Task: estimate the r2SCAN, of the electrons alone, at long wavelengths result for KTiF5 (P4/m).
Answer: refractive index 1.461 and birefringence 0.007

Q: What does r2SCAN, of the electrons alone, at long wavelengths give for Ca8Si19O40F12 (P2)?
A: The refractive index is 1.529 and the birefringence is 0.007.

Q: What does r2SCAN, of the electrons alone give for Na2(NO2)(NO3) (P1)?
A: The refractive index is 1.475 and the birefringence is 0.234.

Task: estimate the r2SCAN, of the electrons alone, at long wavelengths result for cubic LiZnSb.
Answer: refractive index 3.530 and birefringence 0.000

Task: estimate the r2SCAN, of the electrons alone, at long wavelengths result for ZnHf(CN2)3 (P-6c2).
Answer: refractive index 2.053 and birefringence 0.854

Q: What does PBEsol, of the electrons alone, at long wavelengths give for PaO(IO4) (Pna2_1)?
A: The refractive index is 2.472 and the birefringence is 0.185.

Q: What does r2SCAN, of the electrons alone, at long wavelengths give for RbOH (Cmc2_1)?
A: The refractive index is 1.571 and the birefringence is 0.007.

Q: What does r2SCAN, of the electrons alone, at long wavelengths give for Pb2TmSbO6 (R-3)?
A: The refractive index is 2.300 and the birefringence is 0.003.

Q: What does r2SCAN, of the electrons alone, at long wavelengths give for Ruddlesden–Popper Ba3Sn2O7?
A: The refractive index is 2.030 and the birefringence is 0.011.

Q: What does r2SCAN, of the electrons alone, at long wavelengths give for Ac3ScO6 (P2_1/c)?
A: The refractive index is 2.073 and the birefringence is 0.046.

Task: estimate the r2SCAN, of the electrons alone, at long wavelengths result for NaLiY2O4 (C2).
Answer: refractive index 1.872 and birefringence 0.020

Task: estimate the r2SCAN, of the electrons alone, at long wavelengths result for AgScMo2O8 (P-3m1).
Answer: refractive index 1.928 and birefringence 0.139